We ran rVV10 on monoclinic PtV2Te6 in C2/m, monoclinic and found that its D(E) averaged from about 0.2 eV below to about 0.2 eV above EF is 0.678 states/eV per atom, its spin polarization near the Fermi level is 52.67 %, its isotropic shear modulus μ (Hill approximation) is 16.94 GPa, its polycrystalline Young's modulus (Hill) is 44.18 GPa, its maximum local spin moment is 1.447 μB and its isotropic Poisson ratio (VRH) is 0.304. When rhombohedral LaIrAl2 in R3m, rhombohedral is calculated with PBEsol, the lowest optical-branch frequency at the BZ center (negative for an imaginary mode) is 95.20 cm^-1. When hexagonal Ti4InBiN2 in P-6m2, hexagonal is calculated with PBEsol, the D(E) averaged from about 0.2 eV below to about 0.2 eV above EF is 0.651 states/eV per atom. When the point defect Be_Si in trigonal Mg2SiO4 (magnesium orthosilicate) in P-3m1, trigonal (1 in every 6 substituted) is calculated with r2SCAN-L, the net spin magnetisation per cell is 2 μB and the maximum local spin moment is 0.433 μB. We ran LDA on a (010)-oriented orthorhombic Zr5In surface in Cmmm, orthorhombic (slab thickness = 20.4 Å) (remark: doubtful: it includes the strain energy of another functional's geometry) and found that its surface energy σ is 1.9 J/m^2. When the (110) surface of Co2Pt2Ni7 in C2/m (9.7 Å film) is calculated with PBEsol, the work function Φ is 4.7 eV. We ran PBEsol on the point defect Cu_Sn in trigonal Pb2SnSe2Te in P3m1, trigonal (1 in every 4 substituted) and found that its computed electronic gap between occupied and empty levels is 0.000 eV. We ran r²SCAN on the point defect V_Gd (q = 0) (site 4 of 4) in rhombohedral Sr3Gd4O9 in R3, rhombohedral (relative to the pure elements, supercell of 32 atoms) (remark: doubtful: it includes the strain energy of another functional's geometry) and found that its E_f is 12.1 eV. We ran r2SCAN+D3(BJ) on a two-dimensional structure of monoclinic AsSBr in P2_1/m, monoclinic (2L) and found that its E_vac − E_VBM is 6.4 eV. We ran MACE-MPA-0 (machine-learned potential) on the point defect Cu_Pd in antiperovskite Co3PdN (1 in every 8 substituted) and found that its ΔE_sub is 0.3 eV. When the point defect Co_V (q = 0) in cubic TiVFeCo in F-43m, cubic (32-atom supercell) is calculated with r²SCAN (remark: doubtful), the D(E) averaged from about 0.4 eV below to about 0.4 eV above EF is 0.749 states/eV per atom, the spin polarization near the Fermi level is 32.74 %, the net spin magnetisation per cell is 17.81 μB and the maximum local spin moment is 2.107 μB. When a (100)-oriented orthorhombic HfZrBi surface in Pnma, orthorhombic (slab thickness = 11.2 Å) is calculated with HSE06, the D(E) averaged from about 0.2 eV below to about 0.2 eV above EF is 0.671 states/eV per atom.